cubic Nb in Im3̄m, Se solute atom at an Nb lattice site, coherent TB on (112),, after in-plane rigid-body translation from the ideal configuration by r²SCAN -> Bader charge of Se (on the site nearest the fault plane) -1.18 e, distance from Se to its nearest atom (on the site nearest the fault plane) 2.788 Å, Bader charge of Se (far from the fault) -1.18 e, distance from Se to its nearest atom (far from the fault) 2.855 Å, relaxation volume (far from the fault) -2.9 Å³